First-principles data

| compound | symmetry | case | functional | remark | formation energy E_f [eV] |
|---|---|---|---|---|---|
| HfTa4Nb2C7 | C2/m, monoclinic | neutral vacancy on the carbon sublattice (next to 2 Nb and 4 Ta), 28-atom supercell, elemental reference states | r2SCAN meta-GGA | - | 0.72 |
| CaMg2Pd9 | P4/mmm, tetragonal | neutral vacancy on the palladium sublattice (site 1 of 4), 24-atom supercell, elemental reference states | r2SCAN meta-GGA | - | 0.99 |
| ordered Ge0.75Si0.25 | Cmcm, orthorhombic | neutral copper at an interstitial site, Ge-rich limit, 32-atom supercell | LAK | doubtful: it includes the strain energy of another functional's geometry | 2.30 |
| ZrTiZn4 | F-43m | neutral Ti-on-Zr antisite, 24-atom cell, from the pure elements | SevenNet-l3i5 (machine-learned potential) | - | 0.27 |
| Sr3Al2SnO9 | P-3m1 | neutral O interstitial, 45-atom cell, from the pure elements | r2SCAN meta-GGA | - | 1.90 |
| InGa3N2As2 | Cmm2, orthorhombic | neutral vacancy on the gallium sublattice (site 2 of 2), 32-atom supercell, elemental reference states | HSE06 hybrid DFT | doubtful: it includes the strain energy of another functional's geometry | 1.02 |
| Sc8CS4 | R-3m, rhombohedral | neutral carbon self-interstitial, 26-atom supercell, elemental reference states | HSE06 hybrid DFT | doubtful: it includes the strain energy of another functional's geometry | -2.15 |
| Fe13Co3 | P4/mmm, tetragonal | neutral iron-on-cobalt antisite (site 1 of 3), Co-rich limit, 32-atom supercell | BEEF-vdW | doubtful: it includes the strain energy of another functional's geometry | 0.26 |
| Ga3As2Sb | P-4m2, tetragonal | neutral vacancy on the gallium sublattice (site 2 of 3), 24-atom supercell, elemental reference states | OFR2 | doubtful: it includes the strain energy of another functional's geometry | 2.66 |
| MgZn6S7 | R3m, rhombohedral | neutral vacancy on the zinc sublattice (site 4 of 6), 42-atom supercell, elemental reference states | TM | doubtful: it includes the strain energy of another functional's geometry | 4.09 |
| Ti2Si3 | P63/mmc, hexagonal | neutral vacancy on the silicon sublattice (7-fold site), Si-rich limit, 40-atom supercell | MACE-MPA-0 (machine-learned potential) | - | 1.68 |
| Sr2RhCoSi2 | P-4m2 | neutral Co vacancy, 24-atom cell, from the pure elements | r²SCAN+rVV10 | - | 1.90 |
| Mn3FePt2Ni6 | Pmm2, orthorhombic | neutral vacancy on the nickel sublattice (site 3 of 3), 24-atom supercell, elemental reference states | r2SCAN meta-GGA | - | 1.75 |
| PbCdSn2Te4 | P2/m, monoclinic | neutral cadmium-on-lead antisite, 32-atom supercell, elemental reference states | rev-vdW-DF2 | doubtful: it includes the strain energy of another functional's geometry | 0.24 |
| In2Al6As3Sb5 | R3m | neutral Sb vacancy (site 4 of 5), 48-atom cell, from the pure elements | DFT (PBEsol) | - | 3.26 |
| ZrNbCN | Pmm2, orthorhombic | neutral vacancy on the zirconium sublattice (next to 4 C and 2 N), 32-atom supercell, elemental reference states | HSE06 hybrid DFT | doubtful: it includes the strain energy of another functional's geometry | 5.52 |